Simulation summary

With LAK on r2SCAN geometries, we obtain for an O atom (bonded to 3 Ga; 3.26 Å from the defect) at interstitial H (charge -1; as H on metal; nearest metals Zn at 1.6 Å, Ga at 1.9 Å, Ga at 3.0 Å, Ga at 3.1 Å and Ga at 3.2 Å) in amorphous In-Ga-Zn-O (In:Ga:Zn = 1:2:1) (remark: such values missed their lab check; a learned potential made the glass; usually not the lowest form at this charge) a ¹⁷O quadrupole coupling constant (C_Q) of 4.68 MHz.